{"compound": "bare Ge(100), with buckled dimers (p(2×2))", "system": "surface Ge atom (bonded to 3 Ge, and to C of the adsorbate; 0.7 Å below the adsorbate-free surface's top heavy atom) beside reacted W(CO)6 (split into C5O5W (on Ge) and CO (on Ge)), coverage 0.78 per nm²", "method": "HSE06 ΔSCF on r²SCAN+rVV10 geometries", "remark": "its lab check passed, but had no case like this; a 3p hole stands in for the 3d one; other products may be lower", "Ge 3d5/2 binding energy (referenced to the vacuum level of the adsorbate-free surface, calibrated to one measured line) [eV]": 34.47, "XPS chemical shift of Ge 3d5/2 from the substrate component [eV]": 0.65}